Simulation summary

GAM predicts that CoNi$_2$Sn$_4$ (C2/m) (remark: doubtful: it includes the strain energy of another functional's geometry) has a formation enthalpy of -0.09 eV atom⁻¹.